DFT results

- Ta2NiSi2 (Immm): SevenNet-0 (machine-learned potential) (remark: without LO-TO splitting) highest phonon wavenumber at q = 0 (without LO–TO splitting) 437 1/cm
- SrRuFeB2 (I-4m2): HSE06 (remark: without LO-TO splitting) highest phonon wavenumber at q = 0 (without LO–TO splitting) 598 1/cm
- AgBaScSe$_3$ (Cmcm), on the lattice of BaYAgSe3: HSE06 (remark: without LO-TO splitting) highest phonon wavenumber at q = 0 (without LO–TO splitting) 220 1/cm
- Ru$_7$Ti (Fmm2): GFN1-xTB (tight binding) (remark: without LO-TO splitting) highest phonon wavenumber at q = 0 (without LO–TO splitting) 262 1/cm
- CsI$_2$Li (P4/nmm), -3% uniaxial strain along [001]: r2SCAN (remark: without LO-TO splitting) highest phonon wavenumber at q = 0 (without LO–TO splitting) 339 1/cm
- Cu$_3$Ge$_2$SiTi$_3$ (P-62m): PBEsol (remark: without LO-TO splitting) highest phonon wavenumber at q = 0 (without LO–TO splitting) 390 1/cm
- Ba$_2$Bi$_2$O$_2$S$_3$ (C2/m), -1.5% biaxial strain in the (100) plane: PBEsol (remark: without LO-TO splitting) highest phonon wavenumber at q = 0 (without LO–TO splitting) 547 1/cm
- Ti4CuAl3 (P4/mmm): PBEsol (remark: without LO-TO splitting) highest phonon wavenumber at q = 0 (without LO–TO splitting) 321 1/cm
- Ba2ScSbO6 (Fm-3m), +1.5% biaxial strain in the (001) plane: N12 (remark: without LO-TO splitting) highest phonon wavenumber at q = 0 (without LO–TO splitting) 738 1/cm
- Cl$_4$Cs$_2$I$_2$Te (I4/mmm), at 3 GPa: PBEsol (remark: without LO-TO splitting) highest phonon wavenumber at q = 0 (without LO–TO splitting) 277 1/cm
- Na3EuBi2S6 (C2/m): r2SCAN (remark: without LO-TO splitting) highest phonon wavenumber at q = 0 (without LO–TO splitting) 249 1/cm
- MnPb$_2$ (I4/mcm), +1.5% shear strain between [110] and [001]: r2SCAN (remark: without LO-TO splitting) highest phonon wavenumber at q = 0 (without LO–TO splitting) 159 1/cm
- CdHgSe$_4$Zn$_2$ (P3m1), at 2 GPa: Stillinger-Weber (force field) (remark: without LO-TO splitting) highest phonon wavenumber at q = 0 (without LO–TO splitting) 331 1/cm
- VRh (Cmmm): HSE06 (remark: without LO-TO splitting) highest phonon wavenumber at q = 0 (without LO–TO splitting) 367 1/cm
- HgRuZr$_2$ (P4/mmm), on the lattice of Zr2RuZn: PET-MAD-S 1.6 (machine-learned potential) (remark: without LO-TO splitting) highest phonon wavenumber at q = 0 (without LO–TO splitting) 212 1/cm
- AlNiP (F-43m): SG4 (remark: without LO-TO splitting) highest phonon wavenumber at q = 0 (without LO–TO splitting) 325 1/cm
- CCuNb$_2$ MAX phase: PBEsol (remark: without LO-TO splitting) highest phonon wavenumber at q = 0 (without LO–TO splitting) 657 1/cm
- CsInO$_8$W$_2$ (P-3m1), -3% biaxial strain in the (10-10) plane, other dimensions held: PBEsol (remark: without LO-TO splitting) highest phonon wavenumber at q = 0 (without LO–TO splitting) 1019 1/cm
- CoZr$_3$ (Cmcm), +1.5% shear strain between [010] and [001]: EAM (force field) (remark: doubtful: it relaxed to a cell whose proportions differ from the given one's by over 8%; without LO-TO splitting) highest phonon wavenumber at q = 0 (without LO–TO splitting) 237 1/cm
- LiTiIrSn (F-43m): PET-OMAD-S (machine-learned potential) (remark: without LO-TO splitting) highest phonon wavenumber at q = 0 (without LO–TO splitting) 390 1/cm
- hafnium ditelluride (P6$_3$mc), at 6 GPa: r2SCAN+D3(BJ) (remark: without LO-TO splitting) highest phonon wavenumber at q = 0 (without LO–TO splitting) 208 1/cm
- Nowotny–Juza lithium zinc nitride: AM05 (remark: without LO-TO splitting) highest phonon wavenumber at q = 0 (without LO–TO splitting) 527 1/cm
- CoGeW (P6$_3$mc): PBEsol (remark: without LO-TO splitting) highest phonon wavenumber at q = 0 (without LO–TO splitting) 286 1/cm
- CNTaW (Pm): PBEsol (remark: without LO-TO splitting) highest phonon wavenumber at q = 0 (without LO–TO splitting) 676 1/cm